DFT results

We ran DFT-r2SCAN on CaP$_2$O$_6$ (space group No. 15) and found that its mean electron effective mass is 0.54 electron masses. When KSe$_3$ (space group No. 5) is calculated with r²SCAN+rVV10, the mean electron effective mass is 0.67 electron masses. When rhombohedral ULa3K4S8 (space group R-3m) is calculated with r²SCAN+rVV10, the mean electron effective mass is 0.71 electron masses. When PbVF5 (space group I4/m) is calculated with r²SCAN+U, the mean electron effective mass is 10.00 electron masses.